Calculated properties

- H-decorated V_O near the interface between amorphous Al<sub>2</sub>O<sub>3</sub> and the (-201) face of β-Ga<sub>2</sub>O<sub>3</sub>, 1.4 Å into the amorphous Al2O3 from interface 1: HISS (remark: one site in one model; the passivant doesn't stay bonded at the defect; its depth differs with its charge; the same calculation in HSE06 missed its lab check) charge transition level (CTL) +3/+1 with the β-Ga<sub>2</sub>O<sub>3</sub> VBM set to zero 3.91 eV